Calculated properties

At the transition-state theory on r²SCAN+rVV10 level, the etch step (*Ge)2(*SiF)SiF + HF(g) → (*Ge)(*SiF)SiF2 + *GeH (HF breaking the Si-Ge back bond; Ge in place of two of the site's Si neighbours) on Si(100)-(2×1), with one F on each dimer atom (1.18 nm² cell) (remark: this method missed its lab check on barriers) shows a common logarithm of the rate in s⁻¹ per empty site for crossing the barrier from the gas at 1 Torr and 25 °C of -13.8, a common logarithm of the rate in s⁻¹ per empty site for crossing the barrier from the gas at 1 Torr and 250 °C of -6.7, a common logarithm of the rate in s⁻¹ per empty site for crossing the barrier from the gas at 1 Torr and 600 °C of -2.8, a base-10 logarithm of the first-order rate constant in s⁻¹ for reaction of the adsorbed reactant at 25 °C of -10.8, a base-10 logarithm of the first-order rate constant in s⁻¹ for reaction of the adsorbed reactant at 250 °C of -1.1 and a base-10 logarithm of the first-order rate constant in s⁻¹ for reaction of the adsorbed reactant at 600 °C of 4.1.

According to transition-state theory on HSE06-D3(BJ)//r²SCAN+rVV10, the reaction GeCl2(g) + Cl* → GeCl3* (insertion in a surface bond) at a surface Ge atom next to Ge on Cl-terminated Si(001)-(2×1) (2.36 nm² surface cell) (remark: not checked against measurements) has a lg(r/s⁻¹) per free surface site, gas → TS, 1 Torr, 400 °C of -1.1, a lg(r/s⁻¹) per free surface site, gas → TS, 1 Torr, 600 °C of -0.6, a lg(r/s⁻¹) per free surface site, gas → TS, 1 Torr, 800 °C of -0.2, a lg(r/s⁻¹) per free surface site, gas → TS, 1 Torr, 1000 °C of 0.1, a log₁₀ of the first-order rate constant for reaction from the adsorbed state, in s⁻¹, at 400 °C of 6.8 and a log₁₀ of the first-order rate constant for reaction from the adsorbed state, in s⁻¹, at 600 °C of 7.9.

According to transition-state theory on r²SCAN+rVV10, the etch step (*O)3Si(OH) + HF(g) → (*O)3SiF + H2O(g) (HF replacing OH, with a neighbouring group of the surface as the proton's relay) on α-quartz SiO2(10-10) with 7.6 vicinal silanols per nm² (1.31 nm² surface cell) (remark: this method missed its lab check on barriers; a higher saddle may lie on the way) has a common logarithm of the rate in s⁻¹ per empty site for crossing the barrier from the gas at 1 Torr and 250 °C of -6.7, a common logarithm of the rate in s⁻¹ per empty site for crossing the barrier from the gas at 1 Torr and 600 °C of -3.1, a base-10 logarithm of the first-order rate constant in s⁻¹ for reaction of the adsorbed reactant at 25 °C of -14.0, a base-10 logarithm of the first-order rate constant in s⁻¹ for reaction of the adsorbed reactant at 250 °C of -2.7 and a base-10 logarithm of the first-order rate constant in s⁻¹ for reaction of the adsorbed reactant at 600 °C of 3.3.